DFT results

[r2SCAN] Al3CoRhRu (P4mm, #99): D(E) averaged from about 0.4 eV below to about 0.4 eV above E_F = 0.362 states/eV per atom